DFT results

cubic Mo₃Si (No. 223), manganese diffusion by exchange with a vacancy, replacing molybdenum, with a molybdenum-site vacancy as its partner by optB86b-vdW on r2SCAN geometries (remark: not checked against measurements) → binding energy of the solute–vacancy pair (positive values mean binding) -0.12 eV
hexagonal NNb (No. 187), tin diffusion by exchange with a vacancy, replacing nitrogen, with a nitrogen-site vacancy as its partner by PBEsol on r2SCAN geometries (remark: not checked against measurements) → binding energy of the solute–vacancy pair (positive values mean binding) 0.50 eV
OsAl (Pm-3m), Cd migration by the vacancy mechanism, on Os's site, paired with a vacancy of Os by RPBE on r2SCAN geometries (remark: not checked against measurements) → binding energy of the solute–vacancy pair (positive values mean binding) 0.28 eV
cubic Ni₃Si (No. 221), zinc diffusion by exchange with a vacancy, replacing nickel, with a nickel-site vacancy as its partner by r2SCAN (remark: not checked against measurements) → binding energy of the solute–vacancy pair (positive values mean binding) 0.15 eV
cubic RuTi (No. 221), indium diffusion by exchange with a vacancy, replacing ruthenium, with a ruthenium-site vacancy as its partner by r2SCAN (remark: not checked against measurements; a structure wasn't relaxed in its final electronic state) → binding energy of the solute–vacancy pair (positive values mean binding) 0.13 eV
Ni2Al3 (P-3m1), Si migration by the vacancy mechanism, on Ni's site, paired with a vacancy of Ni by PBEsol on r2SCAN geometries (remark: not checked against measurements) → binding energy of the solute–vacancy pair (positive values mean binding) 0.22 eV
Pd2Si (P-62m), Mg migration by the vacancy mechanism, on Pd's site, paired with a vacancy of Pd by r2SCAN (remark: not checked against measurements) → binding energy of the solute–vacancy pair (positive values mean binding) 0.03 eV